Simulation summary

Calculations on CuInI4 (I-4, No. 82) with r2SCAN+rVV10 yield a formation enthalpy of -0.5 eV/atom. Calculations on Y3Zn2Al3 (Cmcm, No. 63) with DFT-r2SCAN yield a formation enthalpy of -0.5 eV/atom. Calculations on LaS3 (Cmcm, No. 63) with r2SCAN+D4 yield a formation enthalpy of -1.3 eV/atom. Calculations on Na2Ba2Te2O9 (P6_3/mmc, No. 194) with DFT-r2SCAN yield a formation enthalpy of -2.0 eV/atom. Calculations on L21 Co2VSi with DFT-r2SCAN yield a formation enthalpy of -0.5 eV/atom. With DFT-r2SCAN, we obtain for Cu3Ta22S36 (Cm, No. 8) a formation enthalpy of -1.1 eV/atom. With DFT-r2SCAN, we obtain for Pt5In2 (Cccm, No. 66) a formation enthalpy of -0.4 eV/atom. Calculations on CsGaP (C2/m, No. 12) with DFT-r2SCAN yield a formation enthalpy of -0.5 eV/atom. With DFT-r2SCAN, we obtain for ZrVSi (I4/mmm, No. 139) a formation enthalpy of -0.8 eV/atom. Calculations on Ti3MoRh (Cmcm) with DFT-r2SCAN yield a formation enthalpy of -0.4 eV/atom. With HSEsol, we obtain for Sc7NbMo12O48 (P1, No. 1) a formation enthalpy of -2.5 eV/atom. Calculations on BaPt2P3 (P2_1/c, No. 14) with r2SCAN+rVV10 yield a formation enthalpy of -1.0 eV/atom. With rev-vdW-DF2, we obtain for 1T-CrSe2 a formation enthalpy of -0.5 eV/atom. Calculations on CaSbO3 (P2_1/c, No. 14) with DFT-HSE06 yield a formation enthalpy of -2.0 eV/atom. Calculations on TlAl31Ge16Te16 (P2, No. 3) with HSEsol yield a formation enthalpy of -0.2 eV/atom. With DFT-r2SCAN, we obtain for Cu5Sc5O13 (P1, No. 1) a formation enthalpy of -2.4 eV/atom.